Computed values

mBEEF predicts that Mg4Ce2PtCu [Amm2] (+3.38% shear strain between [100] and [010]) has a total magnetic moment per atom of 0.32 Bohr magnetons per atom.

r2SCAN+D3(BJ) predicts that trigonal HfZrV₂N₄ [No. 156] has a total magnetic moment per atom of 0.20 Bohr magnetons per atom.

HSE06 gives LiMgFeO3 [Imm2] (+1.5% uniaxial strain along [001], other dimensions held) a total magnetic moment per atom of 0.00 Bohr magnetons per atom.

LDA predicts that tetragonal Co₅Ir [No. 123] has a total magnetic moment per atom of 1.17 Bohr magnetons per atom.